Cs4Bi2O5 (Cm, monoclinic)
functional: DFT-r2SCAN
energy of formation: -1.48 eV/atom

In3Ga2PSb4 (Imm2, orthorhombic)
functional: DFT-r2SCAN
energy of formation: -0.22 eV/atom

MgRuIn2 (Cmcm, orthorhombic)
functional: DFT-PBEsol
energy of formation: -0.07 eV/atom

Ti5Co7 (P-3m1, trigonal)
functional: MACE-MPA-0 (machine-learned potential)
energy of formation: -0.32 eV/atom

Lu6In2O (Fm-3m, cubic)
functional: MACE-MPA-0 (machine-learned potential)
energy of formation: -0.91 eV/atom

LaYCu2 (Fm-3m, cubic)
functional: DFT-HSE06
remark: doubtful: it includes the strain energy of another functional's geometry
energy of formation: -0.18 eV/atom

BaCaLa (P4/nmm, tetragonal)
functional: DFT-r2SCAN
energy of formation: 0.05 eV/atom

Na3Sr3AsSb2 (P-62m)
functional: DFT-HSE06
energy of formation: -0.96 eV/atom

NiCu4Al2 (R3m)
functional: r²SCAN+rVV10
energy of formation: -0.07 eV/atom

Y6Pd4MgGa (I4/mmm, tetragonal)
functional: DFT-HSE06
energy of formation: -0.82 eV/atom

La4Ag6CuNi (Fmm2)
functional: BLYP
remark: doubtful: it includes the strain energy of another functional's geometry
energy of formation: -0.34 eV/atom

Os5Ru4As6 (R3, rhombohedral)
functional: r²SCAN+SOC
remark: doubtful: it includes the strain energy of another functional's geometry
energy of formation: 0.22 eV/atom

FeCoNi4 (Pmm2, orthorhombic)
functional: DFT-HSE06
remark: doubtful: it includes the strain energy of another functional's geometry
energy of formation: -0.13 eV/atom

TaWMo4 (Cmmm)
functional: DFT-PBEsol
energy of formation: -0.10 eV/atom

ZrAl2Si (I4/mmm, tetragonal)
functional: PET-OMat-S (machine-learned potential)
energy of formation: -0.46 eV/atom

Mg5VRh6 (Cmmm, orthorhombic)
functional: DFT-PBEsol
energy of formation: -0.46 eV/atom

In2PSb (Ima2, orthorhombic)
functional: PET-MAD-S 1.6 (machine-learned potential)
energy of formation: -0.25 eV/atom

Hf4Zr2FeAs2 (Amm2)
functional: DFT-r2SCAN
energy of formation: -0.62 eV/atom

NaHgF3 (R3c)
functional: MS0
remark: doubtful: it includes the strain energy of another functional's geometry
energy of formation: -1.92 eV/atom

In6GaBi2 (C2/m, monoclinic)
functional: DFT-HSE06
remark: doubtful: it includes the strain energy of another functional's geometry
energy of formation: 0.04 eV/atom

YTaAl (P4/nmm, tetragonal)
functional: DFT-HSE06
remark: doubtful: it includes the strain energy of another functional's geometry
energy of formation: -0.28 eV/atom

WMo4Rh5 (P4/mmm)
functional: DFT-HSE06
energy of formation: -0.23 eV/atom

Bi2Sb4SeTe8 (C2/m, monoclinic)
functional: r²SCAN+D4
remark: doubtful: it includes the strain energy of another functional's geometry
energy of formation: -0.20 eV/atom

HfTa4CN3 (Cm, monoclinic)
functional: DFT-r2SCAN
energy of formation: -1.06 eV/atom